Computed values

Crystal  System  Theory  Remark  Share of the assigned vibration in the band [%]
α-cristobalite SiO2(101) slab bearing 4.9 single silanols (≡Si-OH) per square nanometer of surface  band of the bend of OH bonded to Si (mixed with the Si-O stretch of OH bonded to Si; the lower in wavenumber of 2 such; one mode per cell) at the reacting site after the step O-H* + SiMe3(OMe) → O-SiMe2(OMe)* + CH4, 1.6 nm² surface cell  r2SCAN+rVV10  the product may have lower forms  57
hydroxylated m-HfO2(-111) with 2.3 terminal and 2.3 bridging OH groups per nm²  band of the symmetric Hf-O stretch of OH bonded to two Hf (mixed with the antisymmetric Hf-O stretch of O bonded to four Hf; one mode per cell) at the reacting site after the step O-HfCl3* + H2O → O-HfCl2(OH)* + HCl (earlier: HfCl4 binds at O-H and loses Cl as HCl), 1.3 nm² surface cell  r2SCAN+rVV10  the product may have lower forms; less sure, as it couples to atoms that were held  55
clean Mo(110)  band of the rock of CH3 bonded to three Mo (mixed with the symmetric Mo-C stretch of CH3 bonded to three Mo; the lower in wavenumber of 2 such; one mode per cell) at the reacting site after the step NMe2* → NMe* + CH3* (earlier: NMe2 is adsorbed alone), 1.1 nm² surface cell  r2SCAN+rVV10  the product may have lower forms  77